Calculated properties

hydroxylated monoclinic ZrO2(-111), with 4.5 bridging OH per nm², surface Zr atom (bonded to 6 O, and to O of the adsorbate; 1.6 Å below the adsorbate-free surface's top heavy atom; one of 2 alike) beside the adsorbed product of the step O-H* + MoO2Cl2 → O-MoO2Cl* + HCl, coverage 0.75 per nm²
functional: r²SCAN ΔSCF on r²SCAN+rVV10 geometries
remark: its lab check passed, but had no case like this; its calibration, in a metal, may not carry over; the product may have lower forms; less sure for a transition metal in a compound
binding energy E_b of the zirconium 3d5/2 level with respect to the vacuum level of the surface without adsorbates (calibrated to one measured line): 186.15 eV